Calculated properties

Within PBEsol, a 3-atom Sb cluster on the bare, p(2×2)-reconstructed Si(100) surface with buckled dimers (lowest form found, unreacted with the surface) (remark: the same calculation in r2SCAN+rVV10 missed its lab check; the intact adatom is only metastable) is found to have an energy released per atom when isolated adatoms aggregate into the cluster (positive if exothermic) of 0.22 eV and an energy to remove one atom from the cluster as an isolated adatom of -0.67 eV. Germanium at the selenium position (Ge_Se) in Zn3MgSe4 [No. 215] (an ordered alloy) was studied in HSE06 (remark: a charge may not be stable; the host's gap may be too narrow), where its (−/2−) level relative to the valence band maximum equals 2.61 eV and its (−/2−) level's depth below the conduction band minimum equals 0.03 eV. Hafnium at the silicon position neighboring fluorine at the oxygen position (Hf_Si–F_O) in α-quartz silica (charge 0, spin 1/2, about C1 symmetry, nucleus: Hf with 3 O at 1.91 to 1.92 Å and 1 F at 1.99 Å, part of the defect, 2.94 Å from the atom with the most spin) was studied in PBEsol on HSE06 geometries (remark: this charge is never the stable one; the isotropic part lacks core polarization), where its isotropic hyperfine coupling constant of ¹⁷⁷Hf equals 166 MHz and its ¹⁷⁷Hf anisotropic hyperfine parameter b (A∥ = a + 2b) equals 16.6 MHz. Within PBEsol on HSE06 geometries, ruthenium at the aluminum position (Ru_Al) in aluminum nitride (AlN) (charge -2, spin 3/2, about C3v symmetry, nucleus: Al with 4 N at 1.81 to 1.92 Å, 3.1 Å from the atom with the most spin, mean of 6 alike) is found to have a ²⁷Al nuclear quadrupole coupling constant (NQCC) of -6.83 MHz and a net unpaired spin inside the atomic Voronoi polyhedron of 0.028 electrons. Within r2SCAN+rVV10//rev-vdW-DF2, Si2Cl6(ads) → SiCl2SiCl3(ads) + Cl(ads) on Si-terminated TaSi2(10-12), CH3-precovered at 6.5 nm⁻² (1.53 nm² cell) (remark: the same calculation in rev-vdW-DF2 missed its lab check on clean surfaces' barriers; the surface itself rearranges; the barrier may be too low, as DFT didn't follow the whole path) is found to have a forward activation barrier from the adsorbed reactant of 0.87 eV and an ETS − E(gas-phase reactant) of 0.31 eV. Within DD-RSH-CAM, vanadium at the carbon position in 4H-silicon carbide (on the 2a site with 4 Si neighbours at a mean 1.89 Å) (remark: this method missed its lab check on levels) is found to have a luminescence band width at room temperature for capture of an electron by the defect with charge +2 of 0.41 eV. Within rev-vdW-DF2, Al(CH3)2Cl(ads) on (Al,Ni)-terminated NiAl(110) with CH3(ads) already present at 7.5 nm⁻² (0.94 nm² cell) (remark: an adsorbed state may be short-lived; the layer has a lower arrangement that the search missed) is found to have a total net Bader charge summed over the adsorbate atoms of -0.03 e, an adsorption-induced work function shift Δφ of 0.30 eV and a top harmonic vibrational frequency of the adsorbed species of 3015 1/cm. thermal atomic layer deposition of Ru on Ru(0001) from RuH2(PF3)4 and H2O, with RuH2(PF3)4 dosed first (doses: 10 Pa for 2 s then 100 Pa for 10 s, with 5 s purges) was studied in a mean-field microkinetic model on optB88-vdW//rev-vdW-DF2 (worse than guessing on published processes) (remark: this model missed its lab check; no growth of Ru, with solid RuO2 favoured; that may be false, as this functional puts deposition too far uphill; not yet steady), where its net areal density of Ru atoms added per cycle at 300 °C equals 0.13 atoms/nm². a shorted capacitor of polar (Pca21) Hf0.5Zr0.5O2 (001) between RhAl(110) electrodes (8 cation planes thick, ordered alloy, CsCl-type RhAl strained to fit the film, abrupt single-domain model, polarization counted from cubic fluorite) was studied in LDA on r2SCAN+rVV10 geometries (remark: the same calculation in r2SCAN+rVV10 missed its lab check; includes any change in the interface's bonding), where its ferroelectric modulation of the electron barrier height (polarisation away from minus towards the electrode) equals -0.66 eV. Erbium at the magnesium position (Er_Mg) in Zn7MgSe8 [No. 216] (an ordered alloy) was studied in DD-RSH-CAM (remark: this method missed its lab check), where its most positive stable charge equals 1 e and its minimum stable charge state equals 0.00 e. Si–Si bond scission by HF2⁻ in water for the silicon model cluster Si(SiH3)(OH)2–SiH3 (1 further explicit water, etchant at 1 mol/L, associative path) was studied in ωB97M-V/SMD//B3LYP-D4 (remark: this method missed its lab check; with so few waters the separated reactants lie too high, so the etchant seems too reactive), where its reactant complex (RC) electronic energy relative to infinitely separated reactants equals -48.9 kJ/mol, its electronic energy of the first intermediate (adduct) relative to the separated reactants equals -38.8 kJ/mol, its electronic energy change from the separated reactants to the second transition state, in which the Si–Si bond is cleaved equals -7.4 kJ/mol, its electronic energy of IM2 (bond cleaved, new group attached to the centre) with respect to the isolated reactants equals -21.3 kJ/mol, its E(TS3) − E(separated reactants) for the step with 2 H transfers equals -10.3 kJ/mol and its product complex (PC) electronic energy relative to infinitely separated reactants equals -160.3 kJ/mol. SiH2I2(ads) → SiHI2(ads) + H(ads) on WSi2(112) (tetragonal, Si termination, O precoverage 12.9 nm⁻²) (1.24 nm² cell) was studied in harmonic transition-state theory on rev-vdW-DF2 (remark: this method missed its lab check on clean surfaces' barriers; the surface itself rearranges; may include a further rebuilding of the surface), where its log10 of the site-normalized backward rate constant in s⁻¹ at unit coverages, 300 °C equals -0.3 and its common logarithm of the reaction probability per surface collision from the gas phase at 300 °C, layer blocking not included equals -8.6. Within r2SCAN on r2SCAN+rVV10 geometries, the reaction Zn-O + HCl → Zn-Cl + H-O of one molecule with one Zn-O bond in amorphous-phase ZnSnO3 (at one 2 Å bond picked for a low transition state and for a low product, with the attacked Zn bonded to 4 O, and the leaving O to 1 Zn and 2 Sn at angles of 102° and 117° to the bond) (remark: the same calculation in r2SCAN+rVV10 missed its lab check on reaction energies; a learned potential made the glass; other bonds change too; the search is unsure in glasses with a metal; the molecule falls apart with no barrier; includes a lasting rearrangement of the glass) is found to have an E(product) − E(empty glass) − E(free molecule) of -0.23 eV. Hf0.5Zr0.5O2 in the antipolar Pbca structure, dual-substituted on the cation sublattice with 12.5% Y and 6.25% Mo (stress-free, one quasi-random Hf13Zr13Y4Mo2O64 cell) was studied in r2SCAN+rVV10, where its volume per cation site equals 33.81 Å3. Barium at the aluminum position (Ba_Al) in Al3YN4 [No. 8] (an ordered alloy, on the 2a site with 4 N neighbours at a mean 1.96 Å) was studied in DD-RSH-CAM (remark: this method missed its lab check on levels), where its zero-phonon line energy E_ZPL for capture of an electron by the defect with charge 0 equals 3.05 eV, its relaxation energy for electron capture in charge state 0 equals 0.85 eV, its average vibrational quantum for electron capture by a centre of charge 0 equals 63 meV, its S (Huang–Rhys, lower bound) for e⁻ capture at q = 0 equals 13.5, its classical nonradiative multiphonon (NMP) barrier for electron capture in charge state 0 equals 1.42 eV and its PL peak position for radiative electron capture by the 0 charge state equals 2.20 eV. an anatase cell of 16 TiO2 units with 1 In and 1 P occupying Ti positions (lowest arrangement found, stress-free, space group Pm, the ideal anatase cell's axes a ≤ b) was studied in PBEsol (remark: not checked against measurements), where its cell length a equals 3.715 Å, its cell length b equals 3.830 Å, its cell parameter along the c axis equals 9.753 Å and its cell volume per formula unit equals 34.69 Å3.